r2SCAN+rVV10 run on vitreous HfSiO4, one H2 molecule, site of lowest insertion energy in one supercell, nearest atom of the unperturbed glass 2.73 Å from its center, tightest contact H–O 2.54 Å, thermal motion neglected (remark: a learned potential made the glass) finished: q_Bader(molecule) = 0.00 e, intramolecular bond distance = 0.752 Å, largest atomic displacement u_max (glass atoms only) = 0.09 Å, energy cost of deforming the glass = 0.02 eV
ωB97M-V//ωB97X-D3(BJ) run on gas-phase dissociation Mn(MeCp) → Mn + MeCp (remark: not checked against measurements; unsure, as CCSD(T) disagrees) finished: D_0 = 2.07 eV
transition-state theory on optB88-vdW//r2SCAN+rVV10 run on a-SiO2 with an OH site density of 4.1 sites/nm², MoO2Cl2 adsorbed on a full inhibitor layer of butyltrihydroxysilane (bound by Si(nBu)(OH)3 + H* → SiC4H11O2* + H2O; 2.8 per nm²), less one molecule per cell,, simulation cell cross-section 1.45 nm² (remark: not checked against measurements; one patch of a glass that a learned potential made; the slab has a lower form; with estimated vibrations) finished: activation energy of non-dissociative desorption at 400 °C (Arrhenius) = 1.06 eV, common logarithm of k_des in s⁻¹ for the molecularly adsorbed species leaving intact at 250 °C = 8.2, common logarithm of k_des in s⁻¹ for the molecularly adsorbed species leaving intact at 400 °C = 10.5, common logarithm of k_des in s⁻¹ for the molecularly adsorbed species leaving intact at 550 °C = 12.0
r2SCAN+rVV10 run on rutile TiO2 with 1 Ge for Ti in 8 formula units, (110) film at +2% biaxial strain, space group C2/m (remark: not checked against measurements; for one orientation of the dopants) finished: O weight at the valence band maximum (VBM) = 0.99, fraction of Ti character at the bottom of the conduction band = 0.88, fraction of O character at the bottom of the conduction band = 0.07, fraction of Ge character at the bottom of the conduction band = 0.05